Computed values

Crystal; Symmetry; System; Functional; Remark; Isotropic ⁹⁵Mo hyperfine coupling a [MHz]; Axial ⁹⁵Mo hyperfine coupling b (A∥ = a + 2b) [MHz]
α-Al2O3; R-3c; Mo on Al's site, charge -1, spin 1, about C3 symmetry, nucleus: Mo with 6 O at 2.10 to 2.12 Å, part of the defect and with the most spin; PBEsol on HSE06 geometries; "transition-metal guests' couplings missed their lab check; the orbital term is left out, and may be large"; 69.5; 15.2